{"compound": "LaPtSi", "space_group": "I4_1md, no. 109", "method": "PBEsol with the coupling to phonons", "γ [mJ/(mol K²)]": 8.56}
{"compound": "Ta2Ni3S8", "space_group": "Pbam", "method": "an independent-particle absorption spectrum (r2SCAN, shifted to HSE06's gap)", "remark": "by direct transitions alone, 0.16 eV above the indirect gap", "photon energy at which the absorption coefficient reaches 1 μm⁻¹ [eV]": 1.25}
{"compound": "tetragonal PbTiO3", "system": "temperature: 300, bands: hse06, carriers: holes, doping: 19", "method": "phonons at Γ and the response to a field (r2SCAN+rVV10)", "static relative permittivity supplied to AMSET": 68.9, "polar phonon effective energy ħω_eff [meV]": 62}
{"compound": "Cs2AgBiCl6 double perovskite", "space_group": "Fm-3m", "method": "an optimally tuned hybrid (PBE-based)", "tuned short-range Hartree–Fock exchange fraction [%]": 40.7, "spread Ω of the Wannier function used in the optimal tuning [Å²]": 1.63}
{"compound": "Sr2SnSe3", "space_group": "Imm2, no. 44", "method": "r2SCAN+rVV10", "computed bandgap energy [eV]": 0.87}
{"compound": "PdH", "space_group": "Fm-3m, no. 225", "method": "PBEsol, harmonic", "lowest Γ-point optical phonon frequency (PBEsol, negative if imaginary) [cm-1]": 162, "GGA-PBEsol frequency of the top Gamma-point phonon excluding the LO shift [cm-1]": 162, "lowest phonon frequency at cell-doubling q-points (PBEsol, negative if imaginary) [cm-1]": 83, "PBEsol frequency of the most unstable phonon mode (negative, or 0 if no mode is unstable) [cm-1]": 0, "maximum phonon frequency (PBEsol) [cm-1]": 716, "mean vibrational frequency calculated with the PBEsol functional [cm-1]": 239}
{"compound": "MnGeP2 chalcopyrite", "method": "DFT-HSE06", "computed smallest valence-to-conduction band separation at the same k-point [eV]": 2.34}
{"compound": "NbO2Cl", "space_group": "Ama2, no. 40", "method": "optB86b-vdW", "crystallographic density Dx [g/cc]": 3.62, "decomposition energy ΔEd (compound minus competing phases) [meV atom⁻¹]": 23}
{"compound": "LiMgF3", "space_group": "R3c, no. 161", "method": "DFT-r2SCAN", "crystallographic density Dx [g/cc]": 2.97, "decomposition energy ΔEd (compound minus competing phases) [meV atom⁻¹]": 13, "atomisation energy per atom [eV atom⁻¹]": 4.74}
{"compound": "K3Ag2Cl5", "space_group": "Imm2, no. 44", "method": "a fit to the RPA's screening (on r2SCAN's bands)", "range-separation parameter μ [Å⁻¹]": 1.30}
{"compound": "K2PtAs2", "space_group": "Cmcm", "method": "DFT-r2SCAN", "remark": "without LO-TO splitting", "ω_max(Γ) [cm-1]": 289}
{"compound": "Ni4BeB4", "space_group": "C2/c, no. 15", "method": "DFT-r2SCAN", "compression modulus [GPa]": 249}
{"compound": "TlVO2(TeO3)", "space_group": "Pna2_1, no. 33", "method": "DFT-r2SCAN", "remark": "without LO-TO splitting", "ω_max(Γ) [cm-1]": 936}
{"compound": "CaMg4GeSi2", "space_group": "P4/mmm, no. 123", "method": "DFT-r2SCAN", "E_f [eV atom⁻¹]": -0.34}
{"compound": "K2Be3SiAs4", "space_group": "C222", "method": "DFT-r2SCAN", "computed bandgap energy [eV]": 1.23}
{"compound": "Mg2Hg", "space_group": "P-62m, no. 189", "method": "DFT-r2SCAN", "net spin moment [μB/atom]": 0.00}
{"compound": "LiInTe2", "space_group": "R-3m, no. 166", "method": "DFT-HSE06", "computed smallest valence-to-conduction band separation at the same k-point [eV]": 0.55, "experimental value": "LiInTe2 (tetragonal, I-42d): band gap 1.5 eV (direct)"}
{"compound": "RbNa2Bi", "space_group": "Pmmn, no. 59", "method": "r2SCAN with spin-orbit coupling", "signed inversion gap at the r2SCAN level (positive if normal, negative if inverted) [eV]": -0.03}
{"compound": "rock-salt NiO", "method": "DFT-r2SCAN", "largest site-resolved magnetic moment [μ_B]": 1.57, "magnetisation μ0M [T]": 0.00, "energy of the lowest non-ferromagnetic order relative to the ferromagnetic state [meV per magnetic atom]": -168, "experimental value": "ordered moment 1.81 μB (single crystal, for Ni, spin moment gS, neutron diffraction)"}
{"compound": "Cu3Ta7O19", "space_group": "P6_3/m, no. 176", "method": "DFT-r2SCAN", "E_f [eV atom⁻¹]": -2.68}
{"compound": "TiNbS4", "space_group": "P2/m, no. 10", "method": "r2SCAN, for the best-conducting or the mean polarisation", "remark": "above a zero of ε1 at 1.14 eV that is too damped to count", "energy ħω_pl of the lowest plasma resonance (highest-conductivity or mean polarisation) [eV]": 20.85}
{"compound": "CsCu4P2", "space_group": "Cmmm, no. 65", "method": "DFT-r2SCAN", "majority-minus-minority spin polarisation of the current [%]": 0.0}
{"compound": "LiCaPdH3", "space_group": "P6_3/m, no. 176", "method": "DFT-r2SCAN", "average volume per atom [Å³ per atom]": 12.6}
{"compound": "MgCu4Sn", "space_group": "F-43m", "method": "DFT-r2SCAN", "crystallographic density Dx [g/cc]": 7.73, "decomposition energy ΔEd (compound minus competing phases) [meV atom⁻¹]": -23, "atomisation energy per atom [eV atom⁻¹]": 3.54, "electronic DOS g(EF) [per eV per atom]": 0.14}
{"compound": "TaO2(CNO)", "space_group": "C2/m", "method": "DFT-HSE06", "computed bandgap energy [eV]": 3.27}
{"compound": "BiCuI", "space_group": "R-3m, no. 166", "method": "r2SCAN+rVV10", "E_f [eV atom⁻¹]": -0.07}
{"compound": "CaPd2Al2", "space_group": "P4/nmm, no. 129", "method": "DFT-PBEsol", "crystallographic density Dx [g/cc]": 5.49, "electronic DOS g(EF) [per eV per atom]": 0.54}
{"compound": "Ni3CdN", "space_group": "Pm-3m", "method": "PBEsol, fully quasi-harmonic", "mean linear thermal expansion coefficient at room temperature (full QHA, PBEsol) [×10⁻⁶ K⁻¹]": 11.0}
{"compound": "Lu2Cr2C3", "space_group": "C2/m, no. 12", "method": "DFT-r2SCAN", "average volume per atom [Å³ per atom]": 12.7}
{"compound": "LaRu2Ge2", "space_group": "I4/mmm", "method": "DFT-r2SCAN", "bulk resistivity at room temperature [uOhm cm]": 19.4}
{"compound": "KAuTe", "space_group": "Pmma, no. 51", "method": "r2SCAN+rVV10", "E_f [eV atom⁻¹]": -0.72}
{"compound": "ZrNI", "space_group": "Ama2, no. 40", "method": "DFT-r2SCAN", "electronic contribution to the dielectric constant": 5.58}